compound & space group & case & method & result \\
\hline
AlN: AlN with 1 C, 2 Sc and 1 H added, and 2 Al and 1 N removed, in charge state +1, structure 21eed2 & - & - & DFT (r2SCAN) & total energy change from the initial state -0.18 eV \\
NiRhSb2Te2 & P-1 & (100) face & RPBE & DFT-RPBE adsorption energy E_ads of C 4.45 eV; DFT-RPBE CH3 adsorption energy 1.33 eV; RPBE adsorption energy of C relative to that of CH3 3.12 eV \\
Tb2TiN2S2 & Cmce & - & DFT (PBEsol) & Wulff-shape surface energy Σγ_hkl A_hkl/ΣA_hkl 0.62 J/m²; Wulff area fraction of the main facet family 59 %; flatness of the crystal's equilibrium form 2.81; elongation ratio of the Wulff shape 1; equilibrium morphology sphericity 0.73; energy of formation of a 5 nm nanocrystal -1.818 eV/atom \\
CaCuBi & P6_3/mmc & - & r2SCAN+rVV10 & density ρ 7.10 g/cc; decomposition energy ΔEd (compound minus competing phases) 53 meV/atom; E_coh 3.54 eV/atom; N(EF) 0.03 per eV per atom \\
Th2GeS & P4/nmm & (110) face & DFT (PBE) & E_surf 0.76 J/m² \\
KPt2Ga2 & P-3m1 & - & DFT (r2SCAN) & V/N 23.9 Å3/atom \\
Na3MoO4Cl & P4/nmm & - & r2SCAN+U & density ρ 2.98 g/cc; decomposition energy ΔEd (compound minus competing phases) 2 meV/atom \\
CsIrGe & Cmcm & - & DFT (r2SCAN) & density ρ 5.86 g/cc; decomposition energy ΔEd (compound minus competing phases) -116 meV/atom; E_coh 4.23 eV/atom; N(EF) 0.30 per eV per atom \\
ScOsSi & Pnma & - & DFT (r2SCAN) & E_form -0.83 eV/atom \\
neutral charge state of OV in 3C-SiC under an applied strain of (−0.3, −0.3, 0)% & - & - & r2SCAN with broken-symmetry determinants & E_singlet − E_triplet 0.20 eV \\
Rb2ScInO4 & P2/m & - & DFT (r2SCAN) & density ρ 5.42 g/cc; decomposition energy ΔEd (compound minus competing phases) 23 meV/atom; E_coh 4.72 eV/atom \\
YBr3 & R-3 & (0001) surface & r2SCAN+D4 & valence band maximum below the vacuum level 7.87 eV \\
Au2InGa2Sn & R3m & (01-12) face & r2SCAN+rVV10 & E_surf 0.77 J/m² \\
Cr³⁺ center in Cs2NaInF6 under 6 GPa of external pressure & - & - & embedded-cluster CASCI(3,5) on r2SCAN orbitals & position of the ²E level 1.954 eV; ⁴T_2 absorption energy 1.778 eV; Stokes shift of the ⁴T_2 emission 0.349 eV; emission energy Eem 1.429 eV \\
SrS2 (strontium disulfide) & C2/c & - & DFT (r2SCAN) & magnetic moment 0.00 Bohr magnetons per atom \\
CsCl-type MgPd & - & (110) face & DFT (r2SCAN) & E_surf 1.19 J/m² \\
CaHf4C3Bi2 & P-3m1 & - & r2SCAN+rVV10 & E_form -0.80 eV/atom \\
LiSbTeO6 & R3 & - & hybrid DFT (HSE06) & calculated electronic band gap 3.31 eV \\
Cd(IO3)2 & Cc & - & r2SCAN+rVV10 & E_form -0.63 eV/atom \\
Zr2Al5Sn & P4/mmm & - & DFT (r2SCAN) & E_form -0.44 eV/atom \\
BiCu3S3 & P2_12_12_1 & - & a search for surface states (r2SCAN+rVV10) & calculated combined extension of occupied and unoccupied surface states into the gap 0.00 eV; calculated band gap narrowing due to occupied surface states 0.00 eV; calculated in-gap extent of unoccupied surface states below the bulk CBM 0.00 eV \\
TiPt5P & P4/mmm & - & DFT (r2SCAN) & E_form -0.73 eV/atom \\
TlAl2AsS2 & P-4m2 & - & r2SCAN+rVV10 & calculated electronic band gap 1.49 eV \\
AcAlN2 & Cmce & - & r2SCAN+rVV10 & density ρ 7.77 g/cc; decomposition energy ΔEd (compound minus competing phases) 71 meV/atom; E_coh 5.79 eV/atom \\